First-principles data

formula; symmetry; case; method; phonon frequency below which 50% of the heat is carried [cm⁻¹]; phonon frequency below which 90% of the heat is carried [cm⁻¹]
antimony telluroiodide; C2/m; at 300 K; r2SCAN+rVV10; 32; 122
PbFeP₂O₇; P2₁/c; at 600 K; r2SCAN+U; 40; 288
MgMnB₂O₅; P1̄; at 300 K; r2SCAN+U; 78; 229
monazite-type LaAsO4; P21/c; at 600 K; r2SCAN; 58; 381
LaV₃O₉; P2₁/m; at 600 K; r2SCAN; 63; 607
zircon-type ytterbium arsenate; -; at 300 K; r2SCAN; 64; 155
CdGeN2; Pna21; at 300 K; r2SCAN; 48; 93
Al₃AsTe₃; Cm; at 300 K; r2SCAN+rVV10; 52; 96
YCrTiO₅; Pbam; at 300 K; r2SCAN+U; 74; 273
CoGeTe₃; R3̄; at 300 K; r2SCAN+rVV10; 36; 73
orthorhombic perovskite NaCoF₃; -; at 300 K; r2SCAN+U; 64; 325
Na₃VO₄·3H₂O; R3; at 300 K; r2SCAN; 68; 174